First-principles data

Ca2MgAsP (Cmc21), holes by r²SCAN with spin–orbit coupling -> peak thermoelectric power factor per relaxation time at 300 K for a thermopower magnitude of 100 μV/K or more 7.6 ×10¹⁰ W/(m K² s)
sulvanite-type copper tantalum sulfide, n-type carriers by r²SCAN with spin–orbit coupling -> peak relaxation-time-normalized power factor at 300 K 16 ×10¹⁰ W/(m K² s), peak relaxation-time-normalized power factor at 600 K 31 ×10¹⁰ W/(m K² s), peak relaxation-time-normalized power factor at 900 K 37 ×10¹⁰ W/(m K² s)
ZnVO3F (P21/m), n-type carriers by HSE06 with spin–orbit coupling -> peak relaxation-time-normalized power factor at 300 K 8.8 ×10¹⁰ W/(m K² s), peak relaxation-time-normalized power factor at 600 K 21 ×10¹⁰ W/(m K² s), peak relaxation-time-normalized power factor at 900 K 25 ×10¹⁰ W/(m K² s)
SrCaZnSb2 (Cmc21), valence-band holes by r²SCAN with spin–orbit coupling (remark: The undoped crystal's own electrons and holes change the coefficient by 10 μV/K or more up to 10¹⁹ per cm³ at 600 K and up to 10¹⁹ at 900 K, and the second set's often at heavier doping and lower temperature too. Those values, of which some even have their sign reversed, hang on the gap, and on giving electrons and holes the same relaxation time. r2SCAN usually makes a gap too narrow. HSE06 gives these bands a gap of 0.42 eV) -> peak thermoelectric power factor per relaxation time at 300 K for a thermopower magnitude of 100 μV/K or more 2.7 ×10¹⁰ W/(m K² s)